First-principles data

a Si dangling bond (three O back bonds) near the SiO$_{2}$/Si(001) interface (model 2) (2.6 Å into the amorphous SiO2 from interface 1, total charge 0, reaction: Si-H + H2O → Si-OH + H2) was studied in HSE06 (remark: one path at one site in one model; the products have a lower arrangement; not checked against measurements), where its energy of the final state relative to the neutral passivated site alone and H2O in the gas equals -0.78 eV.